formula  symmetry  case  method  remark  electron affinity [eV]
monoclinic Rb2AgCl7  C2/m, No. 12  (010) surface, film 10.3 angstroms in thickness  r2SCAN+rVV10  -  6.32
monoclinic PdSeO3  C2/m, No. 12  atomically thin sheet, 3-layer  r2SCAN+rVV10  -  4.38
BeAs2  P21/c  (100) surface, 8.4 Å film  PBEsol+D3(BJ)  -  3.68
IrSF  -  atomically thin sheet  DFT (LDA)  doubtful  4.10
orthorhombic KLiO  Cmce, No. 64  (110) surface, film 12.8 angstroms in thickness  GAM  -  1.31
tetragonal Mg5S4Se  I4/mmm, No. 139  (100) surface, film 5.6 angstroms in thickness  DFT (r2SCAN)  -  3.68
trigonal SrCoSeO6  P312, No. 149  (11-20) surface, film 7.3 angstroms in thickness  HISS  doubtful: this k-mesh is coarse for a metal  4.93
orthorhombic GeS2  Fdd2, No. 43  (100) surface, film 11.9 angstroms in thickness  TPSS  doubtful: the cells may differ in a second way, such as a distortion that only some of them made, so their differences needn't come from the stated change  4.32
rhombohedral TiSn2S6  R-3, No. 148  atomically thin sheet, 1-layer slab  DFT (LDA)  -  6.49
PbCO2Cl  C2/m  (110) surface, 16.6 Å film  BLYP  -  3.18
orthorhombic CdZnO2  Pna21, No. 33  (010) surface, film 13.7 angstroms in thickness  DFT-PBEsol  -  5.37
tetragonal CdHg2Zn2Se5  I-4m2, No. 119  (100) surface, film 4.2 angstroms in thickness  hybrid DFT (HSE06)  -  3.63
GaAl2P3  P31m  (10-10) surface, 5.8 Å film  r2SCAN+D3(BJ)-ATM  -  4.42
cubic KBaSb  F-43m, No. 216  (110) surface, film 17.3 angstroms in thickness  DFT-PBEsol  -  2.22
tetragonal LiTlSe2  I-42d, No. 122  (110) surface, film 10.5 angstroms in thickness  vdW-DF3-opt1  -  4.90
In2Ga3As2Sb3  Imm2  (100) surface, 8.6 Å film  rev-vdW-DF2  -  4.16